formula & symmetry & case & functional & remark & result \\
\hline
fluorite-type nickel disilicide & - & (1 1 1) surface plane & r2SCAN & on (111), O next to Si, H to Ni & activation barrier Ea for H2O(ads) dissociation calculated with the r2SCAN functional 0.44 eV; r²SCAN barrier height Eb for dissociative chemisorption of gaseous H2O 0.19 eV; ETS for H2O dissociation in r2SCAN 0.187 eV \\
Tb2Cd7 & P-3m1 & (11-20) surface & r2SCAN & on (11−20), O next to Tb, H to Cd and Tb & activation barrier Ea for H2O(ads) dissociation calculated with the r2SCAN functional 0.66 eV; ETS for H2O dissociation in r2SCAN -0.41 eV \\
Hf2Cu2Ga3 & #139 & (1 1 0) surface plane & r2SCAN & on (110), O next to Hf, H to Ga and Hf & activation barrier Ea for H2O(ads) dissociation calculated with the r2SCAN functional 0.55 eV; ETS for H2O dissociation in r2SCAN -0.52 eV \\
Ni5Ir4 & #139 & (3 0 1) surface plane & r2SCAN & on (301), next to Ir & activation barrier Ea for H2O(ads) dissociation calculated with the r2SCAN functional 0.72 eV; r²SCAN barrier height Eb for dissociative chemisorption of gaseous H2O 0.15 eV; ETS for H2O dissociation in r2SCAN 0.152 eV \\
HfZr3 & #194 & (0001) surface plane & r2SCAN & on (0001), next to Hf and Zr & activation barrier Ea for H2O(ads) dissociation calculated with the r2SCAN functional 0.08 eV; ETS for H2O dissociation in r2SCAN -0.716 eV; r2SCAN dissociative adsorption energy of H2O (adjacent fragments) -3.73 eV \\
Hf3Co8Ga & R-3m & (0001) surface & r2SCAN & on the Hf side of (0001), O next to Hf, H to Co and Hf & activation barrier Ea for H2O(ads) dissociation calculated with the r2SCAN functional 0.26 eV; r2SCAN dissociative adsorption energy of H2O (adjacent fragments) -2.52 eV \\
TiFe6Ge6 & #191 & (0001) surface plane & r2SCAN & on (0001), O next to Ge, H to Fe & activation barrier Ea for H2O(ads) dissociation calculated with the r2SCAN functional 0.96 eV; r²SCAN barrier height Eb for dissociative chemisorption of gaseous H2O 0.68 eV; r2SCAN dissociative adsorption energy of H2O (adjacent fragments) -0.40 eV; ETS for H2O dissociation in r2SCAN 0.68 eV \\
InTe2 & #63 & (1 3 0) surface plane & r2SCAN & on (130), O next to In, H to Te & activation barrier Ea for H2O(ads) dissociation calculated with the r2SCAN functional 1.38 eV; r²SCAN barrier height Eb for dissociative chemisorption of gaseous H2O 0.90 eV; r2SCAN dissociative adsorption energy of H2O (adjacent fragments) 0.82 eV; ETS for H2O dissociation in r2SCAN 0.903 eV \\
La2In3Bi3 & #47 & (1 1 2) surface plane & r2SCAN & on (112), O next to La, H to Bi and La & activation barrier Ea for H2O(ads) dissociation calculated with the r2SCAN functional 0.94 eV; r²SCAN barrier height Eb for dissociative chemisorption of gaseous H2O 0.15 eV; ETS for H2O dissociation in r2SCAN 0.153 eV \\
Ni7PdSi8 & P-1 & (-111) surface & r2SCAN & on (−111), O next to Si, H to Ni & activation barrier Ea for H2O(ads) dissociation calculated with the r2SCAN functional 0.52 eV; r2SCAN dissociative adsorption energy of H2O (adjacent fragments) -1.42 eV; ETS for H2O dissociation in r2SCAN -0.042 eV \\
Cu15Ge4 & #220 & (1 1 1) surface plane & r2SCAN & on the Cu side of (111), next to Cu & activation barrier Ea for H2O(ads) dissociation calculated with the r2SCAN functional 1.13 eV; r²SCAN barrier height Eb for dissociative chemisorption of gaseous H2O 0.54 eV; r2SCAN dissociative adsorption energy of H2O (adjacent fragments) -0.78 eV; ETS for H2O dissociation in r2SCAN 0.541 eV \\
hcp elemental gadolinium & #194 & (0001) surface plane & r2SCAN & on (0001) & activation barrier Ea for H2O(ads) dissociation calculated with the r2SCAN functional 0.13 eV; r2SCAN dissociative adsorption energy of H2O (adjacent fragments) -3.38 eV; ETS for H2O dissociation in r2SCAN -0.51 eV \\
dicobalt silicide & #62 & (0 1 3) surface plane & r2SCAN & on (013), next to Co & activation barrier Ea for H2O(ads) dissociation calculated with the r2SCAN functional 0.96 eV; r²SCAN barrier height Eb for dissociative chemisorption of gaseous H2O 0.49 eV; r2SCAN dissociative adsorption energy of H2O (adjacent fragments) -0.99 eV; ETS for H2O dissociation in r2SCAN 0.494 eV \\
Hf4ZrN5 & #87 & (0 0 1) surface plane & r2SCAN & on (001), O next to Hf, H to Hf and N & activation barrier Ea for H2O(ads) dissociation calculated with the r2SCAN functional 0.28 eV; ETS for H2O dissociation in r2SCAN -0.498 eV \\
LaRu3B2 & P6/mmm & (11-21) surface & r2SCAN & on (11−21), next to La and Ru & activation barrier Ea for H2O(ads) dissociation calculated with the r2SCAN functional 0.26 eV; ETS for H2O dissociation in r2SCAN -0.556 eV \\
TlZrTe2 & P-3m1 & (0001) surface & r2SCAN & on (0001), O next to Tl, H to Te & activation barrier Ea for H2O(ads) dissociation calculated with the r2SCAN functional 1.61 eV; r²SCAN barrier height Eb for dissociative chemisorption of gaseous H2O 1.27 eV; r2SCAN dissociative adsorption energy of H2O (adjacent fragments) 1.27 eV; ETS for H2O dissociation in r2SCAN 1.271 eV \\
L12 HoAl3 & - & (1 1 1) surface plane & r2SCAN & on (111), O next to Ho, H to Al and Ho & activation barrier Ea for H2O(ads) dissociation calculated with the r2SCAN functional 0.72 eV; ETS for H2O dissociation in r2SCAN -0.065 eV \\
Ni7Ir3 & #12 & (1 1 -2) surface plane & r2SCAN & on (11−2), O next to Ni, H to Ir & activation barrier Ea for H2O(ads) dissociation calculated with the r2SCAN functional 0.76 eV; r²SCAN barrier height Eb for dissociative chemisorption of gaseous H2O 0.25 eV; ETS for H2O dissociation in r2SCAN 0.248 eV \\
Ti2C & Fd-3m & (100) surface & r2SCAN & on (100), O next to Ti, H to C and Ti & activation barrier Ea for H2O(ads) dissociation calculated with the r2SCAN functional 0.44 eV; ETS for H2O dissociation in r2SCAN -0.302 eV \\
Au9Sn & #12 & (3 1 -1) surface plane & r2SCAN & on (31−1), O next to Sn, H to Au & activation barrier Ea for H2O(ads) dissociation calculated with the r2SCAN functional 1.17 eV; r²SCAN barrier height Eb for dissociative chemisorption of gaseous H2O 0.92 eV; r2SCAN dissociative adsorption energy of H2O (adjacent fragments) 0.59 eV; ETS for H2O dissociation in r2SCAN 0.915 eV \\
Nb7B4C4 & #71 & (0 0 1) surface plane & r2SCAN & on (001), O next to Nb, H to C and Nb & activation barrier Ea for H2O(ads) dissociation calculated with the r2SCAN functional 0.67 eV; r²SCAN barrier height Eb for dissociative chemisorption of gaseous H2O 0.08 eV; ETS for H2O dissociation in r2SCAN 0.081 eV \\
Fe2Co13 & #2 & (-1 1 3) surface plane & r2SCAN & on (−113), nearest to Co and Fe & activation barrier Ea for H2O(ads) dissociation calculated with the r2SCAN functional 0.76 eV; r²SCAN barrier height Eb for dissociative chemisorption of gaseous H2O 0.18 eV; ETS for H2O dissociation in r2SCAN 0.177 eV \\
Hf5MoSi4 & P4/m & (201) surface & r2SCAN & on (201), O nearest to Hf, H to Si & activation barrier Ea for H2O(ads) dissociation calculated with the r2SCAN functional 0.12 eV; ETS for H2O dissociation in r2SCAN -0.996 eV \\
Ti5Al2C3 & R-3m & (0001) surface & r2SCAN & on the Al side of (0001), nearest to Al & activation barrier Ea for H2O(ads) dissociation calculated with the r2SCAN functional 0.48 eV; ETS for H2O dissociation in r2SCAN -0.103 eV \\
NiTi6N4 & #139 & (0 0 1) surface plane & r2SCAN & on (001), O next to Ti, H to N and Ti & activation barrier Ea for H2O(ads) dissociation calculated with the r2SCAN functional 0.43 eV; ETS for H2O dissociation in r2SCAN -0.124 eV \\
Y3AsS2 & P-3m1 & (01-12) surface & r2SCAN & on (01−12), O next to Y, H to As and Y & activation barrier Ea for H2O(ads) dissociation calculated with the r2SCAN functional 0.81 eV; ETS for H2O dissociation in r2SCAN -0.045 eV \\
Pd2Tl & #62 & (2 1 0) surface plane & r2SCAN & on (210), next to Pd & activation barrier Ea for H2O(ads) dissociation calculated with the r2SCAN functional 1.19 eV; r²SCAN barrier height Eb for dissociative chemisorption of gaseous H2O 0.84 eV; ETS for H2O dissociation in r2SCAN 0.839 eV \\
Mg2Hg7 & #164 & (10-11) surface plane & r2SCAN & on (10−11), O next to Mg, H to Hg & activation barrier Ea for H2O(ads) dissociation calculated with the r2SCAN functional 0.61 eV; r2SCAN dissociative adsorption energy of H2O (adjacent fragments) -0.93 eV; ETS for H2O dissociation in r2SCAN -0.103 eV \\
AuCu3-type UGe3 & - & (1 1 1) surface plane & r2SCAN & on (111), O next to U, H to Ge and U & activation barrier Ea for H2O(ads) dissociation calculated with the r2SCAN functional 0.77 eV; r²SCAN barrier height Eb for dissociative chemisorption of gaseous H2O 0.01 eV; r2SCAN dissociative adsorption energy of H2O (adjacent fragments) -1.01 eV; ETS for H2O dissociation in r2SCAN 0.013 eV \\
ζ′-Ag2Ga & - & (11-21) surface plane & r2SCAN & on the AgGa side of (11−21), O next to Ag, H to Ga & activation barrier Ea for H2O(ads) dissociation calculated with the r2SCAN functional 1.23 eV; r²SCAN barrier height Eb for dissociative chemisorption of gaseous H2O 0.93 eV; ETS for H2O dissociation in r2SCAN 0.932 eV \\
La5Sb3 & #193 & (0001) surface plane & r2SCAN & on the LaSb side of (0001), O next to La, H to La and Sb & activation barrier Ea for H2O(ads) dissociation calculated with the r2SCAN functional 0.17 eV; ETS for H2O dissociation in r2SCAN -0.643 eV \\
Ta5Ga2C3 & R-3m & (0001) surface & r2SCAN & on the Ta side of (0001), next to Ta & activation barrier Ea for H2O(ads) dissociation calculated with the r2SCAN functional 0.35 eV; ETS for H2O dissociation in r2SCAN -0.423 eV; r2SCAN dissociative adsorption energy of H2O (adjacent fragments) -2.57 eV \\